Ir3V (Pm-3m), cadmium-on-vanadium substitution (Cd(V)), substitution level 1/8
functional: SCAN+rVV10
density of states N(E) averaged over approximately EF ± 0.4 eV: 0.592 states/eV per atom